Task: estimate the HSE06 result for Al6Ge4O15 [R3, no. 146].
Answer: computed band gap E_g 5.3 eV

Q: What does r2SCAN give for Li5Ag(PO4)2 [Pm, no. 6]?
A: The computed band gap E_g is 3.4 eV.

Task: estimate the HSE06 result for Al2Ge2O7 [C2/c, no. 15].
Answer: computed band gap E_g 5.6 eV

Task: estimate the HSE06 result for LiBiTe2 [I41/amd] (remark: without spin-orbit coupling).
Answer: computed band gap E_g 0.6 eV

Task: estimate the HSE06 result for Cd3InAsS3 [P3m1, no. 156].
Answer: computed band gap E_g 1.1 eV

Task: estimate the HSE06+D3 result for galena (PbS) [Fm-3m].
Answer: computed band gap E_g 0.6 eV
When it is measured, the band gap is 0.4 eV (bulk).

Q: What does HSE06 give for alpha-cadmium diphosphide?
A: The computed band gap E_g is 2.1 eV.
Measurements on CdP2 (phase not stated) find a band gap of 2.02 eV.

Task: estimate the r2SCAN result for BaSb2 [I4/mmm, no. 139].
Answer: computed band gap E_g 0.0 eV

Task: estimate the r2SCAN result for ScTaN2 [P63/mmc, no. 194].
Answer: computed band gap E_g 0.0 eV

Q: What does r2SCAN give for Zn2Ga3RhO8 [R-3m, no. 166]?
A: The computed band gap E_g is 2.1 eV.

Task: estimate the HSE06+D3 result for MgGe4S2 [R-3m].
Answer: computed band gap E_g 1.2 eV

Task: estimate the HSE06 result for TlPd2Se3 [P-3m1, no. 164].
Answer: computed band gap E_g 0.2 eV

Q: What does HSE06+D3 give for AgGe2P3 [Cmc21, no. 36]?
A: The computed band gap E_g is 0.9 eV.

Task: estimate the HSE06 result for AlSi2S [P-3m1, no. 164].
Answer: computed band gap E_g 1.2 eV

Task: estimate the HSE06+D3 result for zinc monoiodide [P63/mmc, no. 194].
Answer: computed band gap E_g 2.6 eV

Q: What does HSE06 give for NiAs-type VTe [P63/mmc]?
A: The computed band gap E_g is 1.2 eV.